Simulation summary

According to rev-vdW-DF2//r2SCAN+rVV10, the reaction CHO2* + H2 → HCOOH + H* at a full inhibitor layer of HCOOH (bound by HCOOH → CHO2* + ½ H2; 6.7 per nm²) on clean copper (111) surface (A = 1.48 nm² per cell) (remark: r2SCAN+rVV10 missed its lab check on layers' densities and losses) has an activation barrier (from the adsorbed state) of 0.57 eV, a transition-state energy (relative to the separated reactants) of 0.46 eV, a reaction energy (from the separated reactants to the adsorbed products) of -0.56 eV, a reaction energy (from the separated reactants to the separated products) of 0.32 eV and a desorption energy of the gaseous product of 0.88 eV.
According to ωB97X-D3(BJ), gaseous COCl2⁻ (doublet, anion of: carbonyl chloride) has a harmonic wavenumber (mode 1 of 6 in ascending order) of 64 cm-1, a harmonic wavenumber (mode 2 of 6 in ascending order) of 177 cm-1, a harmonic wavenumber (mode 3 of 6 in ascending order) of 236 cm-1, a harmonic wavenumber (mode 4 of 6 in ascending order) of 386 cm-1, a harmonic wavenumber (mode 5 of 6 in ascending order) of 509 cm-1 and a harmonic wavenumber (mode 6 of 6 in ascending order) of 1952 cm-1.
According to r2SCAN+rVV10, a vacuum-separated ZrO$_2$ (101) slab containing 6 cation planes and constructed from the tetragonal structure (space group P42/nmc) (indexed with a = 3.6 Å, b = 3.6 Å, c = 5.2 Å, no adsorbates) (remark: this method missed its lab check) has a change from the bulk in the spacing between cation layers 1 and 2 (counted from the surface, mean of both faces) of -1.8 %, a change from the bulk in the spacing between cation layers 2 and 3 (counted from the surface, mean of both faces) of -0.3 % and a change from the bulk in the spacing between cation layers 3 and 4 (counted from the surface, mean of both faces) of -0.2 %.
According to r2SCAN+rVV10, an unsupported (111) nanosheet comprising 4 cationic layers of orthorhombic Pbcn-HfO$_2$ (indexed with a = 4.9 Å, b = 5.7 Å, c = 5.2 Å, no adsorbates) (remark: not checked against measurements; it may have no barrier to the lower form; only metastable) has a mean cation Bader charge in cation layer 1 (counted from the surface, mean of both faces) of 2.61 e and a mean cation Bader charge in cation layer 2 (counted from the surface, mean of both faces) of 2.67 e.
At the rev-vdW-DF2//r2SCAN+rVV10 level, the reaction Al* + CO(g) → Al(CO)* at the added Al atom (originally bonded to 5 F) on α-AlF$_3$(01-12) with an added AlF$_3$ monomer (surface area of 1.92 nm² per cell) (remark: not checked against measurements; a state may be metastable) shows a reaction energy of the ligand's uptake of -0.01 eV.
According to r2SCAN on r2SCAN+rVV10 geometries, the reaction Si-CH3 + H2 → Si-H + CH4 of one molecule with one Si-CH3 bond in organosilicate glass (SiCOH) with two methyl groups to three Si (modelled as Si27C18O45H54) (at one 1.84 Å bond picked as typical, with the attacked Si bonded to 3 O and 1 C, and the leaving C to 3 H and 1 Si at angles of 110°, 110° and 111° to the bond) (remark: barely checked against measurements; the glass is a bond-switching model; other bonds change too; probably about 0.2 eV too low, to judge by coupled cluster on molecules) has a transition-state energy (relative to the free gas and the empty glass) of 3.03 eV and an activation barrier (from the molecule's lowest state beside the bond) of 3.07 eV.
At the HSE level, interstitial C in β-Ga2O3 (space group C2/m) (net spin 0 μB at charge 0 and 1 μB at charge -1, in a metastable form at charge 0) shows a transition level above valence band (0/-1) of 3.64 eV and a transition level below conduction band (0/-1) of 0.57 eV.
According to ωB97M-V//ωB97X-D3(BJ), the gas-phase dissociative ionization e⁻ + Si(NH2)(NMe2)2 → Si(NH2)(NMe2) + NMe2⁺ + 2 e⁻ (remark: not checked against measurements; a ground state's spin is unsure; the ion is taken intact, though it has a lower isomer) has a thermochemical threshold energy at 0 K of 10.53 eV.
At the PBEsol on rescaled r2SCAN geometries level, H migration by the interstitial mechanism in VC (space group Fm-3m) (remark: not checked against measurements; run without spin, though r2SCAN would give the crystal moments) shows a migration barrier for diffusion in three dimensions (without zero-point energy) of 0.30 eV and a migration barrier for diffusion in three dimensions (with zero-point energy from r2SCAN) of 0.20 eV.
At the r²SCAN level, V_W in a-W$_{36}$Si$_{14}$N$_{50}$ (mean of the per-site values) (remark: not checked against measurements; a learned potential made the glass; sites were chosen for an easy hop of the host's atom) shows a formation energy (against bulk W) of 0.94 eV.
At the HSE06-D3(BJ)//r2SCAN+rVV10 with a CCSD(T) cluster correction level, the etch step (*N)2(*NH)SiF + HF(g) + HF(g) → (*N)2SiF2···*NH2 + HF(g) (HF adding across the Si-N back bond (to *NH), with a second HF as the proton's relay) on β-phase Si$_3$N$_4$ (0001) surface functionalized with OH at 6.0 groups/nm² and NH at 6.0 groups/nm² (simulation cell of 1.50 nm²) (remark: not checked against measurements; the surface is metastable, as it has a lower form) shows a co-adsorption energy of both molecules before reaction (negative if bound) of -0.95 eV, a reaction energy (from the separated reactants to the separated products) of 0.38 eV, a reaction energy (from the separated reactants to the adsorbed products, before desorption) of -0.16 eV and a desorption energy of the gaseous product of 0.55 eV.
At the RPBE ΔSCF on r2SCAN+rVV10 geometries level, a Si atom (in C4H12NSi; bonded to N and 2 C, and to Ti of the surface) of the adsorbed product of the step SiMe2(NMe2)2 → SiMe2(NMe2)* + NMe2* on clean (100) surface of TiN (adsorption density 0.86 nm⁻²) (remark: not checked against measurements; the product may have lower forms; the hole is probably overscreened in this small cell) shows a core-level Si 2p3/2 binding-energy shift (relative to Si bonded to 2 N and 2 C in gaseous SiMe2(NMe2)2, after adding the adsorbate-free surface's work function) of -3.18 eV.
At the ωB97X-D3(BJ) level, the saddle point of the gas-phase HfCl$_4$ + c-(CH$_2$SiH$_2$CH$_2$SiH$_2$) → Hf(CH$_2$SiH$_2$CH$_2$SiH$_2$Cl)Cl$_3$ reaction (singlet path; second reactant: a molecular model of a carbosilane ring of two Si; surface modeled: a low-k organosilicate) (remark: another of the model's groups binds in the highest saddle, which may lie too low) shows a magnitude of the imaginary frequency of 173 cm-1, a Hf-Si distance (additional bond between the two reactants) of 2.82 Å, a Hf-Si Mayer bond order (additional bond between the two reactants) of 0.27, a Hf-H distance (additional bond between the two reactants) of 2.20 Å, a Hf-H Mayer bond order (additional bond between the two reactants) of 0.20 and a total Hirshfeld charge on the first reactant's atoms of -0.12 e.
According to RPBE, Ta on Ni's site in NiSi2 (space group Fm-3m) (remark: not checked against measurements) has a relaxation volume of 14.8 Å³, a slope of the formation energy with tensile biaxial strain in the (001) plane of -74 meV/% and a slope of the formation energy with tensile strain under uniaxial stress along [100] of -22 meV/%.
According to a collision-limit estimate on ωB97M-V//PBE0-D3(BJ), the gas-phase reaction SnH2(py) → SnH2 + pyridine (py: pyridine) (remark: not checked against measurements) has a log10 of an upper bound on the high-pressure rate constant in s⁻¹ (200 °C) of 6.7, a log10 of an upper bound on the high-pressure rate constant in s⁻¹ (300 °C) of 8.5 and a log10 of an upper bound on the high-pressure rate constant in s⁻¹ (400 °C) of 9.7.
At the LDA on r2SCAN geometries level, 1/6[11-2](111) slip in Ge (space group Fd-3m) (slip between the narrowly spaced planes (glide set), 2×10²⁰ valence-band holes per cubic centimetre) (remark: not checked against measurements) shows a unstable stacking fault energy (relaxed only along the normal) of 1521 mJ/m² and a fault energy after the whole slip (relaxed only along the normal) of 70.4 mJ/m².
At the LDA level, layered hexagonal (held flat) AlN with Mg on 33.3% of the cation sites and V on 16.7% of the cation sites (stress-free, one quasi-random Al24Mg16V8N48 cell) (remark: not checked against measurements) shows a lattice constant a of 3.372 Å and a lattice constant c of 4.128 Å.
At the r2SCAN ΔSCF on r2SCAN+rVV10 geometries level, a C atom (in C4H12N2Si; bonded to 3 H and N; one of 4 alike) of the adsorbed product of the step O-SiH(NMe2)2* + H → O-Si(NMe2)2* + H2 (earlier: SiH(NMe2)3 binds at O-H and loses NMe2 as HNMe2) on α-cristobalite SiO2(101) with 4.9 single silanols per nm² (coverage 0.61 per nm²) (remark: its lab check passed, but had no case like this; the product may have lower forms) shows a core-level C 1s binding energy (from the vacuum level of the adsorbate-free surface, calibrated to one measured line) of 291.11 eV.
At the RPBE//rev-vdW-DF2 level, O adatom on the Ir(111) surface with an initial CH$_2$CHCH$_2$ areal density of 2.9 nm⁻² (in-plane cell area 1.03 nm²) (remark: the same calculation in rev-vdW-DF2 missed its lab check on clean surfaces) shows a formation energy (against H2O(g) and H2(g)) of 0.87 eV and a change in adsorption energy from the clean surface (positive if weaker) of 0.03 eV.
According to transition-state theory on r2SCAN+rVV10, a single Re adatom on Re(0001) (remark: this method missed its lab check on barriers) has a rate per path of hopping in the easiest direction (25 °C) of 19000 s⁻¹, a rate per path of hopping in the easiest direction (100 °C) of 810000 s⁻¹, a rate per path of hopping in the easiest direction (250 °C) of 5.8e+07 s⁻¹ and a rate per path of hopping in the easiest direction (400 °C) of 6.2e+08 s⁻¹.
At the harmonic transition-state theory on optB88-vdW//rev-vdW-DF2 level, AlBr$_2$I(ads) → AlBrI(ads) + Br(ads) on Al-terminated Al$_3$Ta(110) (remark: the same calculation in rev-vdW-DF2 missed its lab check on barriers) shows a log10 of the forward rate constant in s⁻¹ (200 °C) of 8.8, a log10 of the forward rate constant in s⁻¹ (300 °C) of 9.4, a log10 of the forward rate constant in s⁻¹ (400 °C) of 9.9, a log10 of the backward rate constant in s⁻¹ (300 °C, per site at unit coverages) of 11.8 and a log10 of the reaction probability per collision from the gas (300 °C) of 0.0.
According to r²SCAN, interstitial hydrogen in amorphous indium zinc oxide (In:Zn = 5:1) (charge +1, hydroxyl O bonded to In at 2.13, 2.29 and 2.36 Å, next O at 2.11 Å from H) (remark: a learned potential made the glass; this method's wavenumbers just missed their lab check) has a harmonic O-H stretch wavenumber of 3690 cm-1, a O-H bond length of 0.968 Å and a Bader charge of H of 0.57 e.
According to rev-vdW-DF2, a substitutional boron impurity on a host site 0.8 Å below the stepped (10-15) face of ruthenium has a height of B above the clean surface's top atoms of -1.08 Å, a displacement of B from the lattice site of 0.48 Å, a distance from B to the nearest Ru of 2.24 Å, a Bader charge of B of -0.10 e and a largest displacement of a host atom of 0.19 Å.
According to r2SCAN+rVV10, an unsupported (010) nanosheet comprising 6 cationic layers of orthorhombic Pbcn-Hf$_{0.5}$Zr$_{0.5}$O$_2$ (indexed using lattice parameters 4.9, 5.7 and 5.2 Å, alternating planes of hafnium and zirconium, uptake of 2 H$_2$O per 26 Å² cell on each face) (remark: not checked against measurements; it may have no barrier to the lower form; sensitive to the arrangement of H; only metastable; the k-mesh can miss a band edge) has an ionisation energy (face with the higher vacuum level) of 6.66 eV, an ionisation energy (face with the lower vacuum level) of 6.08 eV, an electron affinity (face with the higher vacuum level) of 1.83 eV, an electron affinity (face with the lower vacuum level) of 1.24 eV and a computed band gap (counting any surface states) of 4.8 eV.
At the r²SCAN level, a Zn atom (bonded to 4 O at 1.90 to 2.13 Å) in amorphous In-Ga-Zn oxide (In:Ga:Zn = 3:1:1) (defect-free, quenched sample 3) (remark: such values missed their lab check; a learned potential made the glass; the sign means little, as η is near 1) shows a quadrupole coupling C_Q of ⁶⁷Zn of 32.7 MHz and a field-gradient asymmetry η of 0.92.
According to ωB97X-D3(BJ), gaseous Sn(OH)(acac) (name: (acetylacetonato)(hydroxo)tin) has a shortest Sn-O distance (center to ligand) of 1.986 Å, a longest Sn-O distance (center to ligand) of 2.161 Å, a smallest O-Sn-O angle of 82 degrees and a largest O-Sn-O angle of 92 degrees.
At the LDA level, anatase TiO2 with 2 Al for Ti and 2 Sb for Ti in 8 formula units (lowest arrangement found, stress-free, space group C2/m, the ideal anatase cell's axes a ≤ b, single domain at 0 K and fixed strain) (remark: the same calculation in r2SCAN+rVV10 missed its lab check) shows a permittivity between fields of ±1 MV/cm (along b) of 27.8, a polarization induced by 1 MV/cm (along b) of 2.38 μC/cm² and an energy density stored at 1 MV/cm (along b) of 1.18 J/cm³.
At the scalar-relativistic Hartree-Fock level, an isolated pair of neutral Zr and Tc atoms (lowest electronic state found, spin-unrestricted) (remark: unlike r2SCAN's) shows a net number of unpaired spins (0.4 Å apart) of 3 and a net number of unpaired spins (0.45 Å apart) of 3.
According to HSE06 on r2SCAN+rVV10 geometries, a bilayer of WSSe (S-W-Se from the bottom) on MoSSe (Se-Mo-S from the bottom) in AbA BaB stacking (stacking listed bottom to top, anions in uppercase, layers strained to a common in-plane lattice constant) (remark: not checked against measurements) has a computed band gap of 1.4 eV.
At the PBEsol (partly with r2SCAN force constants) + T-matrix and Boltzmann transport level, the point defect Ir$_\text{Si}$ in beta-SiC (+1 charge state, 1 × 10²⁰ defects per cm³, excluding phonon scattering by free carriers) (remark: the same calculation in r2SCAN missed its lab check on dopants that give free carriers; the defect's scattering is probably a little low; from a small supercell, whose images affect the defect strongly) shows a lattice thermal conductivity at 200 K of 195 W/(m K), a lattice thermal conductivity at 400 K of 136 W/(m K) and a lattice thermal conductivity at 600 K of 103 W/(m K).
At the rev-vdW-DF2//r2SCAN+rVV10 level, the etch step (*Si)3Si(CH3) + H2O(g) + H2O(g) → (*Si)3Si(OH) + CH4(g) + H2O(g) (H2O replacing CH3, with a second H2O as the proton's relay) on CH$_3$-Si(111) (every atop Si site bearing one CH$_3$) (simulation cell of 1.15 nm²) (remark: r2SCAN+rVV10 missed its lab check on barriers) shows an activation barrier (from the adsorbed state) of 3.14 eV, a transition-state energy (relative to the separated reactants) of 2.69 eV and a reverse barrier (from the adsorbed products) of 3.94 eV.
At the PBE0-D3(BJ)/SMD//B3LYP-D4 with 12 explicit outer waters level, [Fe(H$_2$O)$_6$]3+ + C$_2$H$_6$O$_2$ = [Fe(C$_2$H$_6$O$_2$)(H$_2$O)$_4$]3+ + 2 H$_2$O (aqueous) (ligand, in any protonation state: ethylene glycol) (remark: the same calculation in ωB97M-V/SMD missed its lab check; the method's mean absolute error on like measurements is 2.2 log units) shows a log10 of the binding constant at 25 °C of 1.9.